Calculated properties

Compound & Symmetry & System & Functional & Result \\
\hline
Na1 S1 Sb1 Se1 & #9 & - & G0W0 from r²SCAN & theoretical minimum direct gap minus fundamental gap from G0W0, excluding exciton binding 0.06 eV \\
Al4SnGeSb4 & R3m & temperature: 300 & r²SCAN+rVV10 & κL along c at 300 K (r2SCAN-BTE) 25.80 W/mK \\
Al9 Cu5 S20 Ti1(011̄2) & #166 & - & r²SCAN & work function Φ 5.7 eV \\
Gd3O3N & I4132 & - & r²SCAN & incompressibility 107 GPa \\